Pb$_{2}$FeNbO$_{6}$ (space group P4/mmm) (+1.6% biaxial strain in the (001) plane, other dimensions held) was studied in SCAN, where its magnetic moment per atom equals 0.49 μ_B/atom.